Simulation summary

Zn2Au8Sb [C2/m, #12]
functional: DFT-r2SCAN
theoretical band gap in the presence of spin-orbit coupling: 0.00 eV

Fe12Zr2P7 [P-6, #174]
functional: DFT-r2SCAN
D(EF): 0.26 per eV per atom

Bi4Au2Rh [C2/m, #12]
functional: r2SCAN+rVV10
Vzz at the Rh nucleus: -0.98 ×10²¹ V/m²
asymmetry parameter η of the Rh EFG tensor: 0.92

CrSn3Se6 [R3]
functional: r2SCAN+rVV10
mean atomic volume: 25 Å^3/atom

Pt4NiLa [P6/mmm, #191]
functional: DFT-r2SCAN
logarithmic derivative of the magnetic moment with respect to volume: 9.01
bulk modulus B: 184 GPa

LaPd5Ge2 [Immm]
functional: DFT-r2SCAN
second-order elastic constant C11: 172 GPa
second-order elastic constant C12: 100 GPa
second-order elastic constant C13: 108 GPa
second-order elastic constant C22: 249 GPa
second-order elastic constant C23: 102 GPa
second-order elastic constant C33: 193 GPa

MnSc2GeSi [C2/m, #12]
functional: DFT-r2SCAN
mean combined spin moment of each Mn atom and the polarization it induces: 2.8 μ_B

AlPt3Y3 [Cmcm, #63]
functional: DFT-r2SCAN
ε″ (interband, 0.5 eV): 80
ε″ (interband, 0.75 eV): 68
ε″ (interband, 1 eV): 40
ε″ (interband, 1.25 eV): 26
ε″ (interband, 1.5 eV): 20
ε″ (interband, 2 eV): 15

ScTi5In2 [Amm2]
functional: DFT-r2SCAN
logarithmic derivative of the magnetic moment with respect to volume: 0.86
bulk modulus B: 91.0 GPa

Pd4Mg3Ca [P4/mmm, #123]
functional: DFT-r2SCAN
G-modulus: 17.7 GPa
Young modulus: 49.9 GPa
Poisson's ratio σ: 0.40
crystallographic density Dx: 6.54 g/cm^3
bulk modulus B: 87.1 GPa
universal elastic anisotropy (AU): 25

FeOF [Pnma, #62]
functional: r2SCAN+U
conduction-band effective mass: 8.70 m_e

Al3Rh2NiZr3 [P-62m, #189]
functional: DFT-r2SCAN
E_f: -0.8 eV per atom

Ca4Pt3Cu [Pmm2]
functional: DFT-r2SCAN
lightness (L*): 74
colour parameter a*: 2
b* value: -1
chroma in the CIE L*a*b* colour space: 2

Ir7Al [Fm-3m]
functional: DFT-r2SCAN
average Bader volume of Ir: 15.5 Å3
average Bader volume of Al: 4.3 Å3

Ru3Nb2Ta [Pmma, #51]
functional: DFT-r2SCAN
Nb spin moment magnitude (with SOC): 0.24 μ_B

PtY2As2 [P6_3mc, #186]
functional: DFT-r2SCAN
G-modulus: 44.6 GPa
Young modulus: 116 GPa
Poisson's ratio σ: 0.31
crystallographic density Dx: 7.82 g/cm^3
bulk modulus B: 95.8 GPa
universal elastic anisotropy (AU): 0.26

Cu3Ni2Hf2 [C2/m, #12]
functional: DFT-r2SCAN
ε″ (interband, 0.5 eV): 84
ε″ (interband, 0.75 eV): 56
ε″ (interband, 1 eV): 40
ε″ (interband, 1.25 eV): 33
ε″ (interband, 1.5 eV): 25
ε″ (interband, 2 eV): 18

Dy2Se3 [Pnma, #62]
functional: DFT-r2SCAN
electron effective mass for density of states calculations: 0.43 m_e
NC (300 K): 7e+18 cm⁻³
ΔE to next CB: 0.79 eV
hole eff. mass: 0.64 m_e
DOS effective mass m*_DOS (holes): 0.72 m_e
VB effective density of states at 300 K: 1.5e+19 cm⁻³

MgAg5Sb [P4/mmm]
functional: DFT-r2SCAN
real permittivity ε′ at 633 nm: -17
imaginary relative permittivity (2nk) at 633 nm: 10

Zn3PtMg2 [R-3m, #166]
functional: DFT-r2SCAN
wavelength of the dip in R(λ): 480 nm
dip reflectance: 58 %

C18H6Mn3O12 [P2_1/c, #14]
functional: r2SCAN+rVV10
magnetisation μ0M: 0.15 T

LaSc3Zn2 [P4/mmm]
functional: DFT-r2SCAN
La 5d projected DOS at the Fermi level (states/eV per La atom): 0.84
La 4f projected DOS at the Fermi level (states/eV per La atom): 0.12
Sc 3d projected DOS at the Fermi level (states/eV per Sc atom): 0.84
Zn 3d projected DOS at the Fermi level (states/eV per Zn atom): 0.013

Au5Ag6Pt [Immm, #71]
functional: DFT-r2SCAN
electronic density of states N(EF) with SO coupling: 0.24 per eV per atom

AgRb2F5 [P4/mmm, #123]
functional: r2SCAN shifted to the HSE06 gap
RI (long-wavelength limit): 1.84
clamped-ion dielectric permittivity ε(∞): 3.37
n at 589 nm: 2.14
double refraction at long wavelengths: 0.621
589 nm birefringence: 1.200
direct optical absorption onset E_onset at 1 μm⁻¹: 2.74 eV

Sn2AgBaS4 [Cmcm, #63]
functional: DFT-HSE06
theoretical VBM–CBM gap: 0.0 eV

layered antiperovskite Na4OI2
functional: DFT-HSE06
theoretical VBM–CBM gap: 3.7 eV

Li2RuBr6 [P-31m]
functional: r2SCAN+rVV10
electron effective mass for density of states calculations: 7.0 m_e
NC (300 K): 4.6e+20 cm⁻³
CB1–CB2 separation within the CBM spin channel: 0.01 eV
hole eff. mass: 2.5 m_e
DOS effective mass m*_DOS (holes): 2.3 m_e
VB effective density of states at 300 K: 8.7e+19 cm⁻³

La3Fe4Al2 [C2/m]
functional: DFT-r2SCAN
average Bader volume of La: 25.1 Å3
average Bader volume of Fe: 21.7 Å3
average Bader volume of Al: 16.9 Å3

RhMoV2 [Cmcm, #63]
functional: DFT-r2SCAN
Mo quadrupolar coupling magnitude: 1.79 MHz
maximum molybdenum nuclear quadrupole resonance (NQR) frequency: 0.526 MHz
Vzz at the Rh nucleus: 1.08 ×10²¹ V/m²
asymmetry parameter η of the Rh EFG tensor: 0.23

NaPuS2O8 [I-4, #82]
functional: DFT-r2SCAN
mh* (∥ c): 28 m_e

Al5CuSe8 [F-43m, #216]
functional: DFT-r2SCAN
average Bader charge of Cu: 0.44 e
average Bader charge of Al: 2.23 e
average Bader charge of Se: -1.45 e

LaYP2O8 [P-3m1, #164]
functional: DFT-HSE06
theoretical VBM–CBM gap: 6.1 eV